{"compound": "H_i point defect near the interface of a-ZrO2 on a-Al2O3", "system": "depth of 2.7 Å in amorphous Al2O3 from interface 1, 1 O neighbor(s) in charge state +1, 1 Al neighbor(s) in charge state -1", "method": "TASK", "remark": "one site in one model; one charge is only metastable; the same calculation in HSE06 missed its lab check", "+1/0 trap level above the valence band edge of amorphous ZrO2 [eV]": 5.44}